Computed values

r²SCAN run on indium zinc oxide (amorphous, 1 In per 2 Zn), Zn atom (bonded to 4 O; 2.86 Å from the defect) at interstitial H (charge -1; as a hydroxyl; nearest metals In at 2.6 Å, Zn at 2.7 Å, In at 2.8 Å, Zn at 2.8 Å and Zn at 2.9 Å) (remark: not checked against measurements; a learned potential made the glass; metals trap two of the electrons, and in HSE06 such forms are almost never as stable as charge +1; includes a lasting rearrangement of the glass; without the cell's charged background, about 0.2 eV higher per unit of positive charge; with the core hole its sign may differ) finished: initial-state Zn 1s binding-energy shift (relative to its element's mean in the defect-free film) = 0.10 eV, initial-state Zn 1s binding-energy shift (relative to the same atom without the defect) = 0.05 eV
r²SCAN run on amorphous In-Ga-Zn oxide (In:Ga:Zn = 1:1:4), Zn atom (bonded to 5 O; 3.28 Å from the defect) at interstitial H (charge -1; as H on metal; nearest metals Zn at 1.7 Å, Zn at 1.8 Å, Zn at 2.2 Å, Zn at 2.7 Å and Zn at 2.9 Å) (remark: not checked against measurements; a learned potential made the glass; usually not the lowest form at this charge; without the cell's charged background, about 0.2 eV higher per unit of positive charge; with the core hole its sign may differ) finished: initial-state Zn 1s binding-energy shift (relative to its element's mean in the defect-free film) = -0.08 eV, initial-state Zn 1s binding-energy shift (relative to the same atom without the defect) = 0.05 eV
r²SCAN run on indium zinc oxide (amorphous, 1 In per 3 Zn), Zn atom (bonded to 4 O; 3.47 Å from the defect) at interstitial H (charge -1; as H on metal; nearest metals Zn at 1.6 Å, Zn at 1.9 Å, In at 2.7 Å, Zn at 2.9 Å and Zn at 2.9 Å) (remark: not checked against measurements; a learned potential made the glass; usually not the lowest form at this charge; includes a lasting rearrangement of the glass; without the cell's charged background, about 0.2 eV higher per unit of positive charge; with the core hole its sign may differ) finished: initial-state Zn 1s binding-energy shift (relative to its element's mean in the defect-free film) = 0.14 eV, initial-state Zn 1s binding-energy shift (relative to the same atom without the defect) = -0.17 eV
r²SCAN run on gallium zinc oxide (amorphous, 1 Ga per 1 Zn), Zn atom (bonded to 4 O; 3.65 Å from the defect) at an O vacancy holding one H (charge +1; as H on metal; the missing O was bonded to 2 Ga and 2 Zn; nearest metals Zn at 1.8 Å, Zn at 2.0 Å, Ga at 2.5 Å, Zn at 3.0 Å and Ga at 3.0 Å) (remark: not checked against measurements; a learned potential made the glass; without the cell's charged background, about 0.2 eV higher per unit of positive charge; with the core hole its sign may differ) finished: initial-state Zn 1s binding-energy shift (relative to its element's mean in the defect-free film) = 0.14 eV, initial-state Zn 1s binding-energy shift (relative to the same atom without the defect) = 0.10 eV
r²SCAN run on amorphous InGaZnO4 (cooled at 3 K/ps), Zn atom (bonded to 4 O; 3.79 Å from the defect) at an O vacancy holding one H (charge -1; as H on metal; the missing O was bonded to 3 Ga; nearest metals Ga at 1.9 Å, Ga at 2.4 Å, Ga at 2.5 Å, Ga at 2.7 Å and Zn at 3.4 Å) (remark: not checked against measurements; a learned potential made the glass; it may ionize in a larger cell; metals trap two of the electrons, and in HSE06 such forms are almost never as stable as charge +1; without the cell's charged background, about 0.2 eV higher per unit of positive charge; with the core hole its sign may differ) finished: initial-state Zn 1s binding-energy shift (relative to its element's mean in the defect-free film) = -0.10 eV, initial-state Zn 1s binding-energy shift (relative to the same atom without the defect) = 0.09 eV
r²SCAN run on amorphous InGaZnO_x (In/Ga/Zn molar ratio 3/1/2), Zn atom (bonded to 3 O; to 4 O without the defect; 1.93 Å from the defect) at an O vacancy (charge 0; the missing O was bonded to 1 In, 1 Ga and 2 Zn; nearest metals Ga at 1.7 Å, Zn at 1.8 Å, Zn at 1.9 Å, In at 2.6 Å and Ga at 3.3 Å) (remark: not checked against measurements; a learned potential made the glass; with the core hole its sign may differ) finished: initial-state Zn 1s binding-energy shift (relative to its element's mean in the defect-free film) = 0.85 eV, initial-state Zn 1s binding-energy shift (relative to the same atom without the defect) = 0.81 eV
r²SCAN run on amorphous InGaZnO_x (In/Ga/Zn molar ratio 1/1/2), Zn atom (bonded to 4 O; 2.47 Å from the defect) at an O vacancy holding two H (charge +2; as one H on metal and a hydroxyl; the missing O was bonded to 2 In and 2 Zn; nearest metals In at 2.0 Å, Zn at 2.5 Å, In at 2.8 Å, Zn at 3.1 Å and Zn at 3.5 Å) (remark: not checked against measurements; a learned potential made the glass; without the cell's charged background, about 0.2 eV higher per unit of positive charge; with the core hole its sign may differ) finished: initial-state Zn 1s binding-energy shift (relative to its element's mean in the defect-free film) = 0.21 eV, initial-state Zn 1s binding-energy shift (relative to the same atom without the defect) = 0.20 eV
r²SCAN run on amorphous InGaZnO_x (In/Ga/Zn molar ratio 1/3/6), Zn atom (bonded to 4 O; 3.03 Å from the defect) at an O vacancy (charge +2; the missing O was bonded to 2 Ga and 1 Zn; nearest metals Ga at 1.8 Å, Zn at 2.0 Å, Ga at 2.7 Å, Zn at 3.0 Å and Zn at 3.5 Å) (remark: not checked against measurements; a learned potential made the glass; includes a lasting rearrangement of the glass; without the cell's charged background, about 0.2 eV higher per unit of positive charge; with the core hole its sign may differ) finished: initial-state Zn 1s binding-energy shift (relative to its element's mean in the defect-free film) = 0.22 eV, initial-state Zn 1s binding-energy shift (relative to the same atom without the defect) = 0.16 eV